Calculated properties

In the lab, CuInSe2 (I-42d) shows a bulk modulus of 75 GPa. Within r2SCAN+rVV10, copper indium selenide (CuInSe2) (Pna2_1, No. 33) is found to have a bulk modulus B0 of 64 GPa.
Within DFT-r2SCAN, Sc2ZrRe3Os2 (R-3m, No. 166) is found to have a modulus of rigidity of 53 GPa and an E of 148 GPa.
BeGa4P4Se (Pmn21) was studied in DFT-r2SCAN, where its modulus of rigidity equals 56 GPa and its E equals 138 GPa.
ThSnO2F2 (P4mm, No. 99) was studied in optB86b-vdW, where its cell volume per atom equals 17 A^3/atom.
The (001) surface of SrHfO3 (Pnma) was studied in r2SCAN+rVV10, where its surface energy γ equals 1.6 J/m^2.
BiVO4 (Pbcn) was studied in DFT-r2SCAN, where its stabilization energy due to electron self-trapping equals 0.61 eV, its self-trapped electron level depth equals 1.55 eV and its depth of the self-trapped electron level on V equals 1.55 eV.
Within r2SCAN+rVV10, Mg2Pt2W3MoS16 (Cmm2, No. 35) is found to have a ΔHf of -0.6 eV/atom.
Within DFT-r2SCAN, GdBeGe (P6_3/mmc, No. 194) is found to have a net spin moment of 2.6 μB per atom.
Within r2SCAN+rVV10, Li2Ag8Pb5Mg5S20 (C2, No. 5) is found to have a bulk modulus B0 of 52 GPa.
Within DFT-r2SCAN, VO(AsO4) (Pnma) is found to have a calculated density of 3.77 g/cc, an energy above the lowest-energy combination of other phases of -18 meV/atom and a cohesive energy Ec of 4.97 eV/atom.
Mn3WN4 (Pmn2_1, No. 31) (compare: mixture) was studied in LDA against the same mixture relaxed again, where its LDA decomposition energy (compound minus competing-phase mixture) equals -21 meV/atom.
Sc2HfGa (P-3m1, No. 164) was studied in DFT-r2SCAN (remark: the magnetic order is undecided), where its highest magnetic moment on any atom equals 0.44 μ_B, its saturation magnetisation μ_0M_s equals 0.12 T, its spin polarization ratio at the Fermi energy (absolute value) equals 61 % and its ferromagnetic stabilization energy relative to the lowest competing magnetic order equals 0.0 meV per magnetic atom.
Within DFT-r2SCAN, CsC8 (P6/mmm) is found to have a calculated density of 2.96 g/cc, a cohesive energy Ec of 6.92 eV/atom and a density of states at the Fermi level of 0.214 per eV per atom.
Ba2NiPtO6 (Fm-3m, No. 225) was studied in r2SCAN+U, where its ΔHf equals -1.8 eV/atom.
a (112)-oriented MgZnO2 surface (I-42d, No. 122) was studied in DFT-r2SCAN, where its surface energy γ equals 1.7 J/m^2.
A neutral Te vacancy in Sr12Ca4BiAs3Te10 (R3m, No. 160) (Te-rich) was studied in r2SCAN+rVV10, where its formation enthalpy equals 4.7 eV.
Within r2SCAN+D4, LaSb3S6 (P2_1/m, No. 11) is found to have a calculated density of 4.49 g/cc and an energy above the lowest-energy combination of other phases of 2 meV/atom.
Ni6Al2O9 (P-31m, No. 162) was studied in r2SCAN+U, where its ΔHf equals -1.8 eV/atom.
Within r2SCAN+rVV10, HfGe11S24 (P2, No. 3) is found to have a calculated density of 3.39 g/cc, an energy above the lowest-energy combination of other phases of 41 meV/atom and a cohesive energy Ec of 3.95 eV/atom.
Mg7GeV15O31(OH) (P1, No. 1) was studied in r2SCAN+U, where its bulk modulus B0 equals 156 GPa.
yttrium orthophosphate (YPO4) (P2_1/c, No. 14) was studied in DFT-r2SCAN, where its ΔHf equals -3.3 eV/atom.
Within DFT-r2SCAN, the (101) surface of Zr6GeSi (P-4) is found to have a surface energy γ of 1.8 J/m^2.
HfCo2B2 (I4/mmm, No. 139) (compare: mixture) was studied in LDA against the same mixture relaxed again, where its LDA decomposition energy (compound minus competing-phase mixture) equals -127 meV/atom.
a (001)-oriented KMo2O5 surface (P2/m, No. 10) (slab: large) was studied in DFT-r2SCAN, where its r2SCAN-calculated hydrogen adsorption energy ΔE_H equals -0.18 eV, its r2SCAN-calculated nitrogen adsorption energy ΔE_N equals -0.20 eV and its r2SCAN-calculated ΔΔE_ads(H − N) equals 0.02 eV.